DFT results

When ordered AlP0.4As0.6 in Imm2 is calculated with r2SCAN meta-GGA, the harmonic average of the effective mass of holes over crystal directions is 0.408 m_0.
When Cs2PbCd2Se4 in C2/m is calculated with DFT (PBEsol), the harmonic average of the effective mass of holes over crystal directions is 1.124 m_0.
When CaMgAgGaSe4 in I-4 is calculated with r2SCAN meta-GGA, the harmonic average of the effective mass of holes over crystal directions is 1.996 m_0, the polycrystalline shear modulus in the Voigt-Reuss-Hill approximation is 10.58 GPa, the E_VRH is 29.51 GPa, the enthalpy of mixing ΔH_mix from the I-42m end members Mg2AgGaSe4 and Ca2AgGaSe4 is -1.471 meV atom⁻¹, the ν_H is 0.395 and the longitudinal acoustic velocity (polycrystalline average) is 3.815 km/s.
We ran DFT (PBEsol) on SrCaMgPBi in Cmc21 and found that its harmonic average of the effective mass of holes over crystal directions is 0.290 m_0.
When Rb3NbS2Te2 in Fmm2 is calculated with DFT (PBEsol) (remark: doubtful), the harmonic average of the effective mass of holes over crystal directions is 0.949 m_0.
We ran r2SCAN meta-GGA on CsCrTe2 in R-3m and found that its harmonic average of the effective mass of holes over crystal directions is 0.426 m_0 and its maximum local spin moment is 3.418 μB.
When SrZn2P2 in I4/mmm is calculated with r2SCAN meta-GGA, the harmonic average of the effective mass of holes over crystal directions is 0.331 m_0.
When GaB3N3P in P3m1 is calculated with r2SCAN meta-GGA, the harmonic average of the effective mass of holes over crystal directions is 0.345 m_0.
We ran TASK on Cs2AuP in Cmcm and found that its harmonic average of the effective mass of holes over crystal directions is 1.035 m_0.
When Mg3CdHgSeTe4 in Cm is calculated with r2SCAN meta-GGA, the harmonic average of the effective mass of holes over crystal directions is 0.358 m_0, the polycrystalline shear modulus in the Voigt-Reuss-Hill approximation is 13.96 GPa, the E_VRH is 37.49 GPa, the enthalpy of mixing ΔH_mix from the Imm2 end members Cd4HgSeTe4 and Mg4HgSeTe4 is -3.417 meV atom⁻¹, the ν_H is 0.343 and the longitudinal acoustic velocity (polycrystalline average) is 3.447 km/s.
We ran r2SCAN meta-GGA on ordered In0.6Al0.4As0.6Sb0.4 in Imm2 and found that its harmonic average of the effective mass of holes over crystal directions is 0.123 m_0.
When Mg4HgPbSe4Te2 in Cm is calculated with DFT (PBEsol) (remark: doubtful: two programs disagree under PBEsol), the harmonic average of the effective mass of holes over crystal directions is 0.938 m_0.
When BaBiSbB2O7 in R3 is calculated with PBEsol+D3(BJ), the harmonic average of the effective mass of holes over crystal directions is 1.367 m_0.
We ran r2SCAN meta-GGA on LaBi3In4O12 in Pm (remark: doubtful) and found that its harmonic average of the effective mass of holes over crystal directions is 3.661 m_0.
When Sn2PtS4Se2 in Cm is calculated with MS-PBEl (remark: doubtful), the harmonic average of the effective mass of holes over crystal directions is 0.609 m_0.
When ordered ZnTe0.75Se0.25 in R-3m is calculated with GLLB-SC, the harmonic average of the effective mass of holes over crystal directions is 0.381 m_0.
When CsTaAsPO8 in Cm is calculated with mTASK (remark: doubtful), the harmonic average of the effective mass of holes over crystal directions is 4.938 m_0.
When H2Al2TeSeO10 in C2 is calculated with r2SCAN meta-GGA (remark: doubtful), the harmonic average of the effective mass of holes over crystal directions is 3.333 m_0.
We ran DFT (PBEsol) on CaUO4 in R-3m (remark: doubtful) and found that its harmonic average of the effective mass of holes over crystal directions is 1.661 m_0.
We ran r2SCAN meta-GGA on CuCd2InS4 in I-42m and found that its harmonic average of the effective mass of holes over crystal directions is 0.395 m_0.
When In3PAs2 in Imm2 is calculated with LAK, the harmonic average of the effective mass of holes over crystal directions is 0.152 m_0.
We ran r2SCAN meta-GGA on Zr4TiSn3O16 in Pmm2 and found that its harmonic average of the effective mass of holes over crystal directions is 2.147 m_0.
We ran DFT (PBEsol) on BaTa2S6 in C2/m and found that its harmonic average of the effective mass of holes over crystal directions is 0.482 m_0.
When Hg6TeS5 in P1 is calculated with DFT (PBEsol), the harmonic average of the effective mass of holes over crystal directions is 0.782 m_0 and the enthalpy of mixing ΔH_mix from the P3221 end members HgTe and HgS is 17.19 meV atom⁻¹.